Calculated properties

We ran rev-vdW-DF2 on TaWMoS6 in Cm (under biaxial strain of +2% in the (001) plane) and found that its volume is 18.8 Å³ per atom.

We ran PET-OMat-S (machine-learned potential) on TiAl3-type Pd3In in I4/mmm (-1.5% uniaxial strain along [100]) and found that its volume is 16.4 Å³ per atom.

When Cr6InSi in Pm-3 (under biaxial strain of +1% in the (001) plane) is calculated with PBEsol, the volume is 12.4 Å³ per atom.

When Ta3Ru3Ga2 in R3m is calculated with PET-MAD-S 1.6 (machine-learned potential), the volume is 15.5 Å³ per atom.